DFT results

| crystal | space group | system | theory | static relative permittivity supplied to AMSET | polar phonon effective energy ħω_eff [meV] |
|---|---|---|---|---|---|
| MoTe2 | R-3m, No. 166 | temperature: 600, bands: hse06, carriers: electrons, doping: 19 | phonons at Γ and the response to a field (r²SCAN+rVV10) | 16.3 | 32 |